Calculated properties

Formula	Space group	Case	Functional	V/N [Å^3/atom]
In₂AlGaSe₄	No. 1	-1.6% biaxial strain parallel to (001)	DFT-r2SCAN	27.4